Computed values

cubic Y2O3 in Ia-3, N on O's site next to N on O's site, charge +1, C2 symmetry, atom: the other of the defect's two N, with 1 N and 3 Y as neighbours; DFT-r2SCAN; single-atom (Einstein) wavenumber (stiffest axis, with all other atoms held): 782 cm-1; single-atom (Einstein) wavenumber (middle axis, with all other atoms held): 413 cm-1; single-atom (Einstein) wavenumber (softest axis, with all other atoms held): 275 cm-1
4H-silicon carbide, complex of a Si-on-C antisite and F replacing C (Si_C–F_C), 4H polytype, charge -1, C1 symmetry, atom: the defect's F, with 1 Si as neighbours; PBEsol at r2SCAN's lattice (remark: the structure may be metastable in r2SCAN); single-atom (Einstein) wavenumber (stiffest axis, with all other atoms held): 627 cm-1
cubic scandium oxide, complex of Al replacing Sc and Al replacing Sc (Al_Sc–Al_Sc), charge +1, C1 symmetry, atom: the defect's Al with the shorter distance to its nearest O, with 5 O as neighbours; HSE06 at r2SCAN's lattice; single-atom (Einstein) wavenumber (stiffest axis, with all other atoms held): 440 cm-1
zincblende boron nitride, N-on-B antisite (N_B), charge 0, C3v symmetry, atom: the defect's N, with 3 N as neighbours; HSE06 at r2SCAN's lattice; single-atom (Einstein) wavenumber (stiffest axis, with all other atoms held): 1023 cm-1
wurtzite beryllium oxide, complex of the H interstitial and Li replacing Be (H_i–Li_Be), charge 0, Cs symmetry, atom: the defect's H, with 1 O and 1 Li as neighbours; DFT-r2SCAN; single-atom (Einstein) wavenumber (stiffest axis, with all other atoms held): 3654 cm-1; single-atom (Einstein) wavenumber (middle axis, with all other atoms held): 769 cm-1; single-atom (Einstein) wavenumber (softest axis, with all other atoms held): 667 cm-1
monoclinic ZrO2 in P21/c, Mg on Zr's site, charge -2, C1 symmetry, atom: the defect's Mg, with 7 O as neighbours; HSE06 at r2SCAN's lattice; single-atom (Einstein) wavenumber (stiffest axis, with all other atoms held): 308 cm-1
monoclinic HfO2 in P21/c, Nb on Hf's site next to Si on Hf's site, charge -1, C1 symmetry, atom: the defect's Si, with 5 O as neighbours; DFT-r2SCAN; single-atom (Einstein) wavenumber (stiffest axis, with all other atoms held): 543 cm-1; single-atom (Einstein) wavenumber (middle axis, with all other atoms held): 500 cm-1; single-atom (Einstein) wavenumber (softest axis, with all other atoms held): 431 cm-1
germanium, complex of the O interstitial and C on a lattice site (O_i–C_Ge), at the measured lattice, charge 0, Cs symmetry, atom: the defect's C, with 4 Ge as neighbours; DFT-r2SCAN; single-atom (Einstein) wavenumber (stiffest axis, with all other atoms held): 597 cm-1; single-atom (Einstein) wavenumber (middle axis, with all other atoms held): 517 cm-1; single-atom (Einstein) wavenumber (softest axis, with all other atoms held): 474 cm-1
gallium nitride, complex of a N interstitial and Al replacing Ga (N_i–Al_Ga), charge 0, C1 symmetry, atom: the defect's N, with 1 N, 1 Al and 1 Ga as neighbours; DFT-r2SCAN; single-atom (Einstein) wavenumber (stiffest axis, with all other atoms held): 976 cm-1; single-atom (Einstein) wavenumber (middle axis, with all other atoms held): 680 cm-1; single-atom (Einstein) wavenumber (softest axis, with all other atoms held): 261 cm-1
carbon in Fd-3m, complex of Ge on a lattice site and B on a lattice site (Ge_C–B_C), charge 0, C3v symmetry, atom: the defect's B, with 3 C and 1 Ge as neighbours; DFT-r2SCAN; single-atom (Einstein) wavenumber (stiffest axis, with all other atoms held): 1029 cm-1; single-atom (Einstein) wavenumber (middle axis, with all other atoms held): 1022 cm-1; single-atom (Einstein) wavenumber (softest axis, with all other atoms held): 993 cm-1
zircon (ZrSiO4), complex of P replacing Si and La replacing Zr (P_Si–La_Zr), charge 0, C2v symmetry, atom: the defect's P, with 4 O as neighbours; DFT-r2SCAN; single-atom (Einstein) wavenumber (stiffest axis, with all other atoms held): 802 cm-1; single-atom (Einstein) wavenumber (middle axis, with all other atoms held): 748 cm-1; single-atom (Einstein) wavenumber (softest axis, with all other atoms held): 699 cm-1
indium phosphide, complex of a P-site vacancy and N replacing P (V_P–N_P), charge -1, C1 symmetry, atom: the defect's N, with 4 In as neighbours; DFT-r2SCAN; single-atom (Einstein) wavenumber (stiffest axis, with all other atoms held): 446 cm-1; single-atom (Einstein) wavenumber (middle axis, with all other atoms held): 432 cm-1; single-atom (Einstein) wavenumber (softest axis, with all other atoms held): 384 cm-1
zinc telluride, complex of P replacing Te and Al replacing Zn (P_Te–Al_Zn), charge 0, C3v symmetry, atom: the defect's Al, with 1 P and 3 Te as neighbours; DFT-r2SCAN (remark: the defect has a further local mode, which wasn't calculated; further local modes may be missing); single-atom (Einstein) wavenumber (stiffest axis, with all other atoms held): 329 cm-1; single-atom (Einstein) wavenumber (middle axis, with all other atoms held): 263 cm-1; single-atom (Einstein) wavenumber (softest axis, with all other atoms held): 263 cm-1
zinc-blende ZnSe in F-43m, Li on Zn's site next to a vacancy of Zn, charge -1, Cs symmetry, atom: the defect's Li, with 3 Se as neighbours; DFT-r2SCAN; single-atom (Einstein) wavenumber (stiffest axis, with all other atoms held): 406 cm-1; single-atom (Einstein) wavenumber (middle axis, with all other atoms held): 352 cm-1; single-atom (Einstein) wavenumber (softest axis, with all other atoms held): 198 cm-1
α-alumina in R-3c, complex of Si replacing Al and Ga replacing Al (Si_Al–Ga_Al), charge +1, C1 symmetry, atom: the defect's Si, with 6 O as neighbours; PBEsol at r2SCAN's lattice; single-atom (Einstein) wavenumber (stiffest axis, with all other atoms held): 532 cm-1
silicon, complex of the Mn interstitial and B on a lattice site (Mn_i–B_Si), charge 0, Cs but nearly C3v symmetry, atom: the defect's B, with 4 Si and 1 Mn as neighbours; DFT-r2SCAN; single-atom (Einstein) wavenumber (stiffest axis, with all other atoms held): 619 cm-1; single-atom (Einstein) wavenumber (middle axis, with all other atoms held): 478 cm-1; single-atom (Einstein) wavenumber (softest axis, with all other atoms held): 472 cm-1
2H-molybdenum disulfide, complex of W replacing Mo and C replacing S (W_Mo–C_S), 2H polytype, at the measured lattice, charge -1, Cs symmetry, atom: the defect's C, with 1 W and 2 Mo as neighbours; DFT-r2SCAN; single-atom (Einstein) wavenumber (stiffest axis, with all other atoms held): 609 cm-1; single-atom (Einstein) wavenumber (middle axis, with all other atoms held): 571 cm-1; single-atom (Einstein) wavenumber (softest axis, with all other atoms held): 565 cm-1
gallium arsenide, complex of Zn replacing Ga and S replacing As (Zn_Ga–S_As), charge 0, C3v symmetry, atom: the defect's S, with 3 Ga and 1 Zn as neighbours; PBEsol at r2SCAN's lattice; single-atom (Einstein) wavenumber (stiffest axis, with all other atoms held, 64-site cell, one k-point): 242 cm-1
2H-tungsten disulfide, complex of N replacing S and C replacing S (N_S–C_S), 2H polytype, at the measured lattice, charge -1, C3v symmetry, atom: the defect's N, with 1 C and 3 W as neighbours; DFT-r2SCAN; single-atom (Einstein) wavenumber (stiffest axis, with all other atoms held): 645 cm-1; single-atom (Einstein) wavenumber (middle axis, with all other atoms held): 641 cm-1; single-atom (Einstein) wavenumber (softest axis, with all other atoms held): 525 cm-1
aluminum arsenide, complex of Si replacing Al and Be replacing Al (Si_Al–Be_Al), charge 0, Cs symmetry, atom: the defect's Si, with 4 As as neighbours; DFT-r2SCAN; single-atom (Einstein) wavenumber (stiffest axis, with all other atoms held): 345 cm-1; single-atom (Einstein) wavenumber (middle axis, with all other atoms held): 339 cm-1; single-atom (Einstein) wavenumber (softest axis, with all other atoms held): 336 cm-1
bixbyite indium oxide in Ia-3, O interstitial (O_i), charge -2, C3 symmetry, atom: the defect's O, with 4 In and 6 O as neighbours; DFT-r2SCAN; single-atom (Einstein) wavenumber (stiffest axis, with all other atoms held): 543 cm-1; single-atom (Einstein) wavenumber (middle axis, with all other atoms held): 543 cm-1; single-atom (Einstein) wavenumber (softest axis, with all other atoms held): 418 cm-1
aluminum nitride, complex of C replacing N and B replacing Al (C_N–B_Al), charge -1, Cs symmetry, atom: the defect's C, with 1 B and 3 Al as neighbours; DFT-r2SCAN; single-atom (Einstein) wavenumber (stiffest axis, with all other atoms held): 769 cm-1; single-atom (Einstein) wavenumber (middle axis, with all other atoms held): 714 cm-1; single-atom (Einstein) wavenumber (softest axis, with all other atoms held): 689 cm-1